Compound & Space group & System & Method & E_vac − E_F [eV] \\
\hline
(110) cubic Laves phase GdFe2 surface & - & terminated by a half-occupied layer of Fe over GdFe & r2SCAN & 3.53 \\
(110) Zr4NbC5 surface & I4/mmm & terminated by Zr4NbC5 over Zr4NbC5 & r2SCAN & 3.69 \\
(0001) Ca2PdAl3 surface & P63/mmc & terminated by Pd over Ca & r2SCAN & 2.64 \\
(011) ordered NiGe0.5Si0.5 surface & Pmc21 & terminated by Si over Si and 2 Ni & r2SCAN & 5.12 \\